Simulation summary

SrV4O9 (strontium vanadium oxide) in P4/n (element: Sr) was studied in a learned potential, harmonic, on a structure that the potential relaxed and DFT didn't, where its MLIP-predicted lowest ω_opt(Γ) (< 0 if imaginary) equals 99 cm⁻¹, its maximum phonon frequency at Γ from a machine-learned interatomic potential (no NAC) equals 1018 cm⁻¹, its lowest vibrational wavenumber among modes that double the unit cell (machine-learned force field, negative when imaginary) equals 43 cm⁻¹, its imaginary soft-mode frequency from an ML potential (most negative value, 0 if none) equals 0 cm⁻¹, its phonon ω_max (MLIP) equals 1055 cm⁻¹ and its average phonon frequency from a machine-learning interatomic potential equals 403 cm⁻¹.
Within a learned potential, harmonic, on a structure that the potential relaxed and DFT didn't, CsKHgBr4 in Pnma is found to have a MLIP-predicted lowest ω_opt(Γ) (< 0 if imaginary) of -31 cm⁻¹, a maximum phonon frequency at Γ from a machine-learned interatomic potential (no NAC) of 192 cm⁻¹, a lowest vibrational wavenumber among modes that double the unit cell (machine-learned force field, negative when imaginary) of -29 cm⁻¹, an imaginary soft-mode frequency from an ML potential (most negative value, 0 if none) of -31 cm⁻¹ and a phonon ω_max (MLIP) of 201 cm⁻¹.
Within a learned potential, harmonic, on a structure that the potential relaxed and DFT didn't, KMnAsO4 in R-3 is found to have a MLIP-predicted lowest ω_opt(Γ) (< 0 if imaginary) of 94 cm⁻¹, a maximum phonon frequency at Γ from a machine-learned interatomic potential (no NAC) of 917 cm⁻¹, a lowest vibrational wavenumber among modes that double the unit cell (machine-learned force field, negative when imaginary) of 28 cm⁻¹, an imaginary soft-mode frequency from an ML potential (most negative value, 0 if none) of 0 cm⁻¹, a phonon ω_max (MLIP) of 921 cm⁻¹ and an average phonon frequency from a machine-learning interatomic potential of 352 cm⁻¹.
Cu2Gd2La2O10Ti in P2_1/c was studied in a learned potential, harmonic, on a structure that the potential relaxed and DFT didn't, where its MLIP-predicted lowest ω_opt(Γ) (< 0 if imaginary) equals -49 cm⁻¹, its maximum phonon frequency at Γ from a machine-learned interatomic potential (no NAC) equals 774 cm⁻¹, its lowest vibrational wavenumber among modes that double the unit cell (machine-learned force field, negative when imaginary) equals -48 cm⁻¹, its imaginary soft-mode frequency from an ML potential (most negative value, 0 if none) equals -49 cm⁻¹ and its phonon ω_max (MLIP) equals 775 cm⁻¹.